| Crystal | Symmetry | Functional | (e31,f²/ε)_max [GPa] | Hydrostatic piezoelectric charge coefficient [pC/N] | Largest shear piezoelectric strain constant [pC/N] | Maximum thickness-shear mode (TSM) coupling k² [%] |
|---|---|---|---|---|---|---|
| LiVO3 (lithium metavanadate) | C2/c | a symmetry test for piezoelectricity | 0.0 | 0.0 | 0.0 | 0.0 |
| LiF (lithium fluoride) | P63/mmc | a symmetry test for piezoelectricity | 0.0 | 0.0 | 0.0 | 0.0 |